DFT results

When Sc2AlGe2 (C2/m) is calculated with DFT (r2SCAN), the states at the Fermi level is 0.33 per eV per atom.
We ran r2SCAN+U on CeKMnO6W (R3m) and found that its electron mass (in the ab plane) is 6.4 m_e and its electron mass (along c) is 7.2 m_e.
When Ir2Si3 (P63/mmc) is calculated with DFT (r2SCAN), the interband ε2 (3 eV) is 9.7 and the interband ε2 (5 eV) is 9.4.
We ran DFT (r2SCAN) on LiBaScF6 (P-31c) and found that its electrons per atom (filled shells, Ba 5p) is 5.9, its band centre from the valence band top (filled shells, Ba 5p) is -8.10 eV, its electrons per atom (filled shells, Sc 3d) is 1.0, its band centre from the valence band top (filled shells, Sc 3d) is -1.66 eV, its electrons per atom (filled shells, F 2p) is 5.7 and its band centre from the valence band top (filled shells, F 2p) is -0.96 eV.